crystal	space group	measured	method	result
cesium sodium tantalum oxide (Cs2NaTa3O9)	P-3m1	-	HISS+SOC	theoretical direct band gap 3.722 eV; orientationally averaged effective hole mass (harmonic average) 0.743 m_e
LaCo2As2	Fmmm	-	r2SCAN+rVV10	N(E) within ~0.4 eV of EF 0.505 states/eV per atom; spin polarization near EF -2.70 %; largest on-site spin moment 1.028 Bohr magnetons
CdZn3SSe3	P3m1	-	PBEsol	lowest optical-branch frequency at the BZ center (negative for an imaginary mode) 33.07 1/cm
AlB2-type ScZn2	-	-	BEEF-vdW	lowest optical-branch frequency at the BZ center (negative for an imaginary mode) 103.4 1/cm
CdTe (cadmium telluride)	R3m	CdTe (F-43m): band gap 1.45 eV (298 K)	mBEEF	theoretical band gap Eg 1.1 eV
magnesium mercury zinc oxide (Mg2HgZn3O6)	P3m1	-	PBEsol	E_form -1.6 eV/atom
SrCa4Mg	P4/mmm	-	r2SCAN	a-axis lattice constant 4.040 Å; lattice parameter c 15.21 Å; density 1.821 g/cm^3; nearest-neighbor distance averaged over all atoms 3.706 Å
calcium tungsten phosphide (Ca3W2P6)	I4/mmm	-	LAK	N(E) within ~0.4 eV of EF 0.463 states/eV per atom